DFT results

- tetragonal Ti2CuPd5 in I4/mmm: TASK magnetic moment per atom 0.16 Bohr magnetons per atom